Calculated properties

* clean Cr2O3(01-12) surface, reaction Cr* + NbCl5(g) → [1 Nb in Cr's place, with 2 Cl adsorbed]* + CrCl3(g) at a top Cr atom (originally bonded to 5 O), 1.32 nm² cell: RPBE//r2SCAN+rVV10 (remark: not checked against measurements) ΔE_rxn of the conversion -0.84 eV
* clean CuO(111) surface, reaction Cu* + BF3(g) → [1 B in Cu's place, with 1 F adsorbed]* + CuF2(g) at a top Cu atom (originally bonded to 3 O), 1.39 nm² cell: r2SCAN+rVV10 (remark: not checked against measurements; r2SCAN+rVV10 distorts this crystal's cell) ΔE_rxn of the conversion 2.74 eV